crystal & symmetry & case & functional & remark & result & lab value \\
\hline
CsMgTe2Tl & C2/m & - & PET-OMAD-S (machine-learned potential) & - & formation energy from the elements -0.76 eV/atom & - \\
La2CuO4 & Cmce & Mn substituting for Cu, 1 in 4 & r²SCAN & - & unit-cell edge length a 5.366 Å; b lattice parameter 13.01 Å; lattice parameter c 5.546 Å; mean dopant-site bond length (CN = 4) 1.917 Å; lattice volume change on a per-atom basis 1.551 % & - \\
MgSiTe4Tl2(100) slab & I-42m & 16.7 Å film & LDA & - & valence band maximum below the vacuum level 5.61 eV & - \\
AuBi2Mg6(10-10) slab & P-62m & 13.2 Å film & PET-OMat-S (machine-learned potential) & - & surface energy per unit area 0.40 J/m^2 & - \\
C2P2TiV3 & P3m1 & - & SOGGA11 & doubtful: the average over energy may be far from the value at the Fermi level itself, and can even change the other way & density of states N(E) averaged over approximately EF ± 0.4 eV 0.412 states/eV per atom & - \\
Al9Co2Ni4 & R3 & - & HSE & - & theoretical band-gap energy 0.00 eV & - \\
Pt3Ag & R-3m & (11-20) surface, 6.9 Å film & HISS & - & density of states N(E) averaged over approximately EF ± 0.2 eV 0.395 states/eV per atom & - \\
AuBaMg & P-6m2 & neutral C interstitial defect, 24-atom cell, from the pure elements & HSE & doubtful: it includes the strain energy of another functional's geometry & defect formation enthalpy ΔHf 2.05 eV & - \\
Au2PdSb2Sn2 & C2/m & - & HSE & doubtful: it includes the strain energy of another functional's geometry & formation energy from the elements -0.24 eV/atom & - \\
SbSc2Te & R-3m & neutral missing Sb atom, 28-atom cell, from the pure elements & LDA & doubtful: it includes the strain energy of another functional's geometry & defect formation enthalpy ΔHf 3.76 eV & - \\
Ba2AuCu & Amm2 & (010) surface, 11.3 Å film & GGA-PBEsol & doubtful & density of states N(E) averaged over approximately EF ± 0.2 eV 0.843 states/eV per atom & - \\
ZrCuGa & Pnma & (010) surface, 8.3 Å film & HSE & - & density of states N(E) averaged over approximately EF ± 0.2 eV 0.612 states/eV per atom & - \\
ScZrRuIr & F-43m & (110) surface, 9.1 Å film & HSE & - & vacuum work function 4.20 eV & - \\
vanadium(111) slab & Im-3m & 7.7 Å film & r²SCAN-L & - & vacuum work function 3.74 eV & V (Im-3m): work function 4.11 eV (approximate, photoelectric threshold) \\
B2GeLa3Rh9 & P-3m1 & neutral missing Rh atom (10-fold site), 30-atom cell & r²SCAN+D3(BJ)-ATM & - & density of states N(E) averaged over approximately EF ± 0.4 eV 0.492 states/eV per atom & - \\
In2GaAs3 & C2221 & (110) surface, 17.0 Å film & r²SCAN-L & - & electron affinity χ 3.80 eV & - \\
I6KMnSb & P312 & - & HSE & - & unit-cell edge length a 7.669 Å; lattice parameter c 7.847 Å; density ρ 4.060 g cm⁻³; average nearest-neighbor distance ⟨dNN⟩ 3.008 Å; minimum atomic pair distance r_min 2.923 Å & - \\
HfS4Sn & Imma & - & r²SCAN & - & electron effective mass 0.24 m_0 & - \\
beta-strontium orthosilicate & P21/c & Ag-for-Sr substitution (8-fold site), 1 in 8 & GGA-PBEsol & - & total magnetic moment per cell 1 μB; maximum site-projected spin moment 0.404 μB & - \\
NiB & Cmcm & S substituting for B, 1 in 12 & LDA & - & density of states N(E) averaged over approximately EF ± 0.4 eV 0.414 states/eV per atom & - \\
Sc2Zn2Sn & P4/mbm & (100) surface, 13.6 Å film & r²SCAN & - & average nearest-neighbor distance ⟨dNN⟩ 2.668 Å; film thickness t from the outermost nuclear positions 12.38 Å; minimum atomic pair distance r_min 2.411 Å & - \\
ScPdGa & Pnma & (001) surface, 7.5 Å film & HSE & doubtful: it includes the strain energy of another functional's geometry & surface energy per unit area 1.84 J/m^2 & - \\
AgF4Mg & P21/c & - & r²SCAN+SOC & - & density of states N(E) averaged over approximately EF ± 0.4 eV 0.297 states/eV per atom & - \\
B4HfTa(11-20) slab & P6/mmm & 9.3 Å film & rMS-RPBEl & - & vacuum work function 4.65 eV & - \\
CaSiSr & P31m & Ga-for-Si substitution (next to 6 Ca and 3 Sr), 1 in 9 & GGA-PBEsol & doubtful & total magnetic moment per cell 0.160 μB; maximum site-projected spin moment 0.005 μB & - \\
BaCd2Cs2O4 & C2/m & - & LDA & - & formation energy from the elements -1.82 eV/atom & - \\
Hf4TaSe10 & P-3m1 & - & r²SCAN+D3(BJ) & - & density of states N(E) averaged over approximately EF ± 0.4 eV 0.191 states/eV per atom & - \\
Ge2MgRu2(100) slab & I4/mmm & 8.4 Å film & HSE & - & density of states N(E) averaged over approximately EF ± 0.2 eV 0.264 states/eV per atom & - \\
Cu2EuSi2 & I4/mmm & - & OFR2 & doubtful: it includes the strain energy of another functional's geometry & formation energy from the elements -0.51 eV/atom & - \\
Zr2Ge & P-62m & (10-10) surface, 19.2 Å film & PET-OMAD-S (machine-learned potential) & - & surface energy per unit area 1.82 J/m^2 & - \\
Au3Sc3SnZn2 & Amm2 & - & PET-MAD-S 1.6 (machine-learned potential) & - & Hill shear modulus 41.60 GPa; Young's modulus E in the Hill approximation 109.3 GPa; maximum phonon frequency at Γ (simulation cell) 235.7 1/cm; Voigt-Reuss-Hill Poisson ratio ν_VRH 0.314; longitudinal wave speed cL in a polycrystal 4.007 km s⁻¹; transverse elastic wave velocity in the polycrystal 2.087 km s⁻¹ & - \\
Rh4SbZn3(100) slab & I4/mmm & 10.8 Å film & MS0 & - & theoretical band-gap energy 0.00 eV & - \\